| formula | space group | system | functional | specific surface energy [J m⁻²] |
|---|---|---|---|---|
| AcZnAsO | P4/nmm | (100) surface plane, 8.3 Å thick | MACE-MPA-0 (machine-learned potential) | 0.76 |